Computed values

compound; symmetry; system; theory; remark; result
gas-phase reaction between WOCl4 and SiF2 yielding the insertion product WO(SiClF2)Cl3; -; -; CCSD(T)//ωB97X-D3(BJ); the same calculation in ωB97M-V missed its lab check on transition metals' reaction enthalpies; enthalpy of reaction at 298 K -159.2 kJ mol⁻¹
aqueous cleavage of the Si-H bond of SiH-H on an edge of a ten-atom cage cut from silicon and capped with H, as on a (100) face (a cluster model of silicon) by HF; -; 3 additional explicit H₂O, etchant at 1 mol L⁻¹, associative reaction path; PBE0-D3(BJ)/SMD//B3LYP-D4; "this method missed its lab check; the change with temperature is unreliable"; log10 of the per-bond transition state theory rate in s⁻¹ at 80 °C in 1 M etchant 0.0
aqueous species Co(CHN4)(H2O)5⁺; -; "octahedral, quartet, ligand bound by 1 ring N; ligand, in any protonation state: tetrazolate"; B3LYP-D4/C-PCM with no outer waters; -; "Co–N(ring) bond length 2.075 Å; r_min(Co–O_water) 2.118 Å; longest Co–O(aqua) distance 2.150 Å"
low-density non-crystalline InGaZnO4 (mass density 4.75 g/cm³); -; "O atom (bonded to 1 Ga and 2 Zn; 3.56 Å from the defect) at an O vacancy (charge +2; the missing O was bonded to 1 In and 3 Zn; nearest metals In at 2.0 Å, Zn at 2.0 Å, Zn at 2.3 Å, Zn at 3.1 Å and Zn at 3.2 Å)"; LAK on r2SCAN geometries; "such values missed their lab check; a learned potential made the glass"; ¹⁷O NMR quadrupolar coupling parameter C_Q 4.18 MHz
V_O near the a-HfO2/1L-WSe2 interface; -; a-HfO2, distance to interface 2: 3.5 Å, site coordination: 4 Hf, EF = E_VBM(ML WSe2), reference: O2 molecule; HISS; "one site in one model; a lower structure may be missing; not checked against measurements"; ΔEf, charge state +2 1.96 eV
Co; P63/mmc; (0001) cleavage through a layer of substitutional Nb on Co sites, 4.78 Nb atoms/nm² (1 per 4 primitive surface cells), charge-neutral supercell, cleaved between atomic layers 1.98 Å apart; r2SCAN+rVV10 on rescaled PBEsol geometries; the same calculation in PBEsol missed its lab check; "relaxed ΔW_sep per Nb atom (bulk-to-surface E_seg, negative if embrittling) -0.21 eV; relative change in relaxed work of separation with respect to the pure crystal -3.1 %"
SiO2/Si(001) interface at a compressive biaxial strain of 1.5%; -; "O atom (bonded to 3 Si at 1.76 to 1.86 Å; 2.6 Å from the defect's centre; 1.6 Å into the Si from the interface) at interstitial H (charge +1; 0.5 Å into the amorphous SiO2 from the interface) in a stack"; HSE06 hybrid DFT; "one small model of the interface; includes a wider rearrangement of the stack"; ground-state intrinsic atomic orbital (IAO) charge on the oxygen atom -0.79 e
Ni5La2B4; C2/m; structure optimized with r2SCAN, axes chosen so that a > c > b; r2SCAN + SOC + Boltzmann transport with a constant relaxation time; "the same calculation in r2SCAN missed its lab check on Hall coefficients for a constant mean free path; so anisotropic that a polycrystal's value can lie far from the mean"; ordinary Hall effect (OHE) coefficient averaged over orientations at 295 K (weak field, negative for electrons) -0.995 ×10⁻¹⁰ m³/C
clean GaN(10-10); -; "O atom (in ClMoO2; bonded to Mo, and to Ga of the surface) of the adsorbed product of the step MoO2Cl2 → MoO2Cl* + Cl*, coverage 1.01 × 10¹⁴ cm⁻²"; r2SCAN ΔSCF on r2SCAN+rVV10 geometries; "not checked against measurements; the product may have lower forms; less sure, as electrons probably drifted into a level that the hole pulls down"; "O 1s core-level shift (CLS) from the line of O bound to Mo in gas-phase MoO2Cl2 -2.74 eV; core-hole screening part of the O 1s CLS relative to O bonded to Mo in an isolated MoO2Cl2 molecule -1.99 eV"
a shorted capacitor of wurtzite AlN (0001) between W(110) electrodes; -; 8 cation planes thick, bcc W strained to fit the film, abrupt single-domain model, at the interface that the polarization points toward; r2SCAN+rVV10; not checked against measurements; "number of contacts per unit area between film Al and electrode W atoms 26.4 per nm²; minimum distance between Al in the film and W in the electrode 2.75 Å; mean contact distance d(Al_film–W_electrode) 3.01 Å"
diamond cubic Si; Fd-3m; S on Si's site next to Te on Si's site, charge 0; r2SCAN meta-GGA; "such values missed their lab check; one k-point can split like atoms by about 0.3 eV; the frozen core may make Si's shifts 10 to 20% too large"; "initial-state Si 2p BE shift vs. the perfect crystal (avg. of 3 atoms, 2.9 Å from defect center) 0.62 eV; initial-state Si 2p BE shift vs. the perfect crystal (avg. of 3 atoms, 3.5 Å from defect center) 0.54 eV; initial-state Si 2p BE shift vs. the perfect crystal (avg. of 2 atoms, 3.9 Å from defect center) 0.16 eV; initial-state Si 2p BE shift vs. the perfect crystal (avg. of 2 atoms, 4.2 Å from defect center) 0.15 eV; initial-state Si 2p BE shift vs. the perfect crystal (avg. of 3 atoms, 4.6 Å from defect center) -0.01 eV; initial-state Si 2p BE shift vs. the perfect crystal (avg. of 3 atoms, 5.3 Å from defect center) 0.03 eV"
clean Cu(111); -; "reaction [C5H9O2]* + Ru(tmm)(CO)3 → [C5H9O2]Ru(tmm)(CO)2* + CO (Ru(tmm)(CO)3 = tricarbonyl(trimethylenemethane)ruthenium) at a full inhibitor layer of pivalic acid (bound by tBuCOOH → C5H9O2* + ½ H2; 3.4 per nm²), 1.48 nm² periodic slab, gas held at 10 Pa"; transition-state theory on rev-vdW-DF2//r2SCAN+rVV10; "not checked against measurements; a higher saddle may lie on the way; an unconfirmed saddle; with estimated vibrations"; "log₁₀ of the net reaction rate per surface site (s⁻¹) at 150 °C, side reactions ignored -31.5; log₁₀ of the net reaction rate per surface site (s⁻¹) at 250 °C, side reactions ignored -25.6; log₁₀ of the net reaction rate per surface site (s⁻¹) at 350 °C, side reactions ignored -21.6"